Calculated properties

Calculations on Na2GeHfSe4 (P2/m) with TASK yield a calculated widest band gap in the vicinity of the Fermi level of 0.931 eV and a calculated HOMO-LUMO gap of 0.931 eV.